{"compound": "tetragonal Cu1 Ge3 Ni4 Y2", "space_group": "P-4m2", "method": "r2SCAN", "ε′(633 nm)": -4.5, "absorptive part ε2 of the complex permittivity for 633 nm light": 17}
{"compound": "hexagonal Cu6 Mg6 Zn1", "space_group": "P6/mmm", "method": "r2SCAN", "ε′(633 nm)": -24, "absorptive part ε2 of the complex permittivity for 633 nm light": 17}